Calculated properties

compound; case; method; remark; +2/0 trap level above the valence band edge of amorphous In3GaZn2O8 [eV]
an O vacancy near the interface of amorphous HfO2 on amorphous In3GaZn2O8; 0.7 Å into the amorphous In3GaZn2O8 from interface 2, at a site bonded to 1 Hf + 3 In; TASK; "one site in one model; the glass itself may hold the carrier; not converged with the cell's size; a lower structure may be missing; the same calculation in HSE06 missed its lab check"; 1.88